Simulation summary

interstitial H near the SiO2/4H-SiC interfaces on both polar faces, 2.0 Å into the amorphous SiO2 from interface 2, the C face, (000-1), of 4H-SiC against SiO2, bonded to 1 O at charge +1, bonded to 1 C at charge -1; HSE06 (remark: one site in one model; a metastable level; the H stays a proton, with its electrons on the stack's own atoms; this method missed its lab check); E(+1/0) − EV in terms of the 4H-SiC valence band edge: 1.46 eV; E_CBM − ε(+1/0) in 4H-SiC: 1.68 eV; ε(+1/0) − E_VBM, a-SiO2: 3.73 eV; separation between the amorphous SiO2 conduction-band edge and the +1/0 trap level, EC − Et: 3.74 eV